{"formula": "Ba6Au3SbAs2", "sg": "Immm, orthorhombic", "xc": "optB88-vdW", "atomic volume [Å3/atom]": 34}
{"formula": "NbNi2", "sg": "I4/mmm", "xc": "DFT-PBEsol", "formation energy per atom [eV/atom]": -0.3}
{"formula": "Hf2RuRh", "sg": "P4/mmm, tetragonal", "case": "(110) surface, 4.5 Å thin film", "xc": "DFT (LDA)", "average DOS within approximately ±0.2 eV of the Fermi level [states/eV per atom]": 0.704}
{"formula": "TiFePt2", "sg": "I4/mmm, tetragonal", "case": "(100) surface, 5.8 Å thin film", "xc": "WC", "remark": "doubtful: it includes the strain energy of another functional's geometry", "E_surf [J/m2]": 2.8}
{"formula": "Ti3Cu3O", "sg": "Fd-3m", "case": "In substituting for Cu (12-fold site), 1 in 12", "xc": "DFT-HSE06", "remark": "doubtful: the average over energy may be far from the value at the Fermi level itself, and can even change the other way", "average DOS within approximately ±0.4 eV of the Fermi level [states/eV per atom]": 0.583}
{"formula": "Yb3GdCu8", "sg": "P-4m2, tetragonal", "xc": "DFT-r2SCAN", "remark": "4f moments left out", "average DOS within approximately ±0.4 eV of the Fermi level [states/eV per atom]": 0.560, "spin polarisation near the Fermi level [%]": 1.45, "maximum local spin moment [μB]": 6.914}
{"formula": "vanadium oxydifluoride", "sg": "Imm2, orthorhombic", "case": "sheet, 1L", "xc": "LDA+U", "ionization energy [eV]": 7.9}
{"formula": "NbSn2", "sg": "I4/mcm, tetragonal", "case": "(101) surface, 10.8 Å thin film", "xc": "optPBE-vdW", "remark": "doubtful: it includes the strain energy of another functional's geometry", "E_surf [J/m2]": 1.1}
{"formula": "Ti2TaW2N5", "sg": "P3m1, trigonal", "xc": "DFT-HSE06", "average DOS within approximately ±0.4 eV of the Fermi level [states/eV per atom]": 0.319}
{"formula": "Ca2PdCuAl4", "sg": "Amm2, orthorhombic", "case": "point defect V(Pd)^{0}, 32-atom supercell", "xc": "DFT-r2SCAN", "average outward relaxation of the first-neighbor shell around the defect [Å]": -0.035, "maximum change in position of a host atom [Å]": 0.186}
{"formula": "Ti2Ta2CoAl7", "sg": "Imm2, orthorhombic", "case": "point defect H(i)^{0}, 24-atom supercell", "xc": "DFT-r2SCAN", "average DOS within approximately ±0.4 eV of the Fermi level [states/eV per atom]": 0.471, "spin polarisation near the Fermi level [%]": -5.74, "total spin moment ms of the cell [μB]": 2.502, "maximum local spin moment [μB]": 1.442}
{"formula": "Fr₂Pd₃Te₄", "sg": "Fmmm", "case": "strontium incorporated on the francium sublattice, on 1 of 8 sublattice sites", "xc": "DFT-r2SCAN", "lattice parameter along the a axis [Å]": 6.894, "lattice parameter b [Å]": 11.86, "unit cell dimension c [Å]": 15.49, "doped-site bond distance d_avg, averaged over the 17 nearest neighbours [Å]": 4.013, "relative change in mean atomic volume [%]": -0.894}
{"formula": "SrAuSi", "sg": "P3m1", "case": "neutral Au vacancy, 54-atom cell, from the pure elements", "xc": "vdW-DF3-opt1", "remark": "doubtful: it includes the strain energy of another functional's geometry", "defect formation enthalpy ΔHf [eV]": 2.3}
{"formula": "ordered VSe0.5S0.5", "sg": "Pmc21, orthorhombic", "xc": "DFT-PBEsol", "formation energy per atom [eV/atom]": -0.8}
{"formula": "Mg5Hf3", "sg": "P4/mmm, tetragonal", "case": "(110) surface, 11.0 Å thin film", "xc": "DFT-PBEsol", "average DOS within approximately ±0.2 eV of the Fermi level [states/eV per atom]": 0.766}
{"formula": "Nb2CuSi2", "sg": "Immm, orthorhombic", "xc": "HSE03", "calculated band gap [eV]": 0.0}